B1WC run on GaScInN3 [Cc] finished: calculated band gap = 2.91 eV
DFT-HSE06 run on NbRh2Al3, (110) film, about 8 Å thick (on the ordered crystal's own axes) finished: calculated band gap = 0.00 eV
HISS+SOC run on SbTeCl [P3m1], sheet, 1L finished: calculated band gap = 2.08 eV
DFT-HSE06 run on Mg4La2PtAg (010) surface [Amm2], 4.4 Å slab finished: calculated band gap = 0.00 eV
DFT-HSE06 run on NaLiV2Se4 [C2/m] finished: calculated band gap = 0.77 eV
HSE12s run on YRu4P2 (001) surface [P42/mnm], 9.4 Å slab finished: calculated band gap = 0.00 eV
DFT (LDA) run on Mo2C [R-3m], (11-20) surface, 8.9 Å film finished: calculated band gap = 0.00 eV; vs experiment: bulk Mo2C (hexagonal, L'3 type, P63/mmc): band gap 0 eV (a metal, no gap)
DFT-HSE06 run on TaRh2 [Pnma], (001) surface, 12.3 Å film finished: calculated band gap = 0.00 eV
DFT-HSE06 run on CoAu2Zn5 (100) surface [I4/mmm], 5.9 Å slab finished: calculated band gap = 0.00 eV
DFT-r2SCAN run on Ru2CoNiAl4 [I4/mmm] finished: calculated band gap = 0.00 eV
HSE12s run on copper(II) tantalate (001) surface [P-1], 11.9 Å slab (remark: not the ground state) finished: calculated band gap = 5.07 eV; vs experiment: bulk CuTa2O6 (phase not stated): band gap 2.4 eV (approximate)
vdW-DF2 run on Mg6Ir4ZnCdSi4 [Cm] finished: calculated band gap = 0.00 eV
DFT-HSE06 run on BaBiS2F [P4/nmm] finished: calculated band gap = 1.34 eV
DFT-HSE06 run on Cs2CaF4 [I4/mmm], (001) surface, 14.7 Å film finished: calculated band gap = 6.88 eV
DFT-HSE06 run on LaPdZnGe2 [I-4m2] finished: calculated band gap = 0.00 eV
DFT-HSE06 run on SnSi4C2Ge3 [Imm2], (100) surface, 5.2 Å film finished: calculated band gap = 0.00 eV
HISS run on MoSi2-type Au2Al [I4/mmm], (101) surface, 15.6 Å film finished: calculated band gap = 0.00 eV; vs experiment: bulk Au2Al (phase not stated): band gap 0 eV (metallic, no gap)
DFT-HSE06 run on YIr4Ga6, (001) film, about 9 Å thick, orientation given in the ordered crystal's axes, with aluminum in place of the outermost gallium finished: calculated band gap = 0.00 eV
rev-vdW-DF2 run on TiSnPtS4Se2 [Cm] finished: calculated band gap = 0.47 eV
DFT-HSE06 run on WAlO4 [C2/m] finished: calculated band gap = 2.34 eV
M11 run on Yb6O6Se2S [P-31m] (remark: 4f levels left out) finished: calculated band gap = 7.79 eV
rVV10 run on epsilon-tantalum nitride [P-62m] finished: calculated band gap = 0.00 eV; vs experiment: band gap 0 eV (ε, hexagonal, a metal, no gap)
r²SCAN+D3(BJ)-ATM run on V2TiO5 (001) surface [Cmcm], 4.9 Å slab finished: calculated band gap = 0.53 eV
DFT-HSE06 run on PdPb2 (100) surface [I4/mcm], 13.8 Å slab finished: calculated band gap = 0.00 eV; vs experiment: bulk PdPb2 (C16, I4/mcm): band gap 0 eV (a metal, no gap)